First-principles data

## TiSi2 (Cmcm, #63), 0.2 at.% excess Si
r2SCAN + transition-state theory with r2SCAN vibrations results
remark: this method missed its lab check on diffusion in compounds; leaves out a mechanism that could be faster; a lower path may exist
Arrhenius activation energy at 300 °C of the net-transport (not tracer) diffusivity of Ti (along b): 4.67 eV
log10 of the net-transport (not tracer) diffusivity of Ti in cm²/s at 100 °C (along b): -62.2
log10 of the net-transport (not tracer) diffusivity of Ti in cm²/s at 300 °C (along b): -40.2
log10 of the net-transport (not tracer) diffusivity of Ti in cm²/s at 400 °C (along b): -34.1
prefactor of the net-transport (not tracer) diffusivity of Ti (along b): 7 cm²/s
activation volume of the net-transport (not tracer) diffusivity of Ti (along b): 1.41 atomic volumes

## Al2Ti (Cmmm, #65), 0.2 at.% excess Ti, with the a axis shorter than b
r2SCAN + transition-state theory with r2SCAN vibrations results
remark: this method missed its lab check on diffusion in compounds; uses lower magnetic states in which it wasn't relaxed; a lower path may exist
Arrhenius activation energy at 300 °C of the net-transport (not tracer) diffusivity of Ti (along a): 2.58 eV
log10 of the net-transport (not tracer) diffusivity of Ti in cm²/s at 100 °C (along a): -39.1
log10 of the net-transport (not tracer) diffusivity of Ti in cm²/s at 300 °C (along a): -26.9
log10 of the net-transport (not tracer) diffusivity of Ti in cm²/s at 400 °C (along a): -23.6
prefactor of the net-transport (not tracer) diffusivity of Ti (along a): 5e-05 cm²/s
activation volume of the net-transport (not tracer) diffusivity of Ti (along a): 0.85 atomic volumes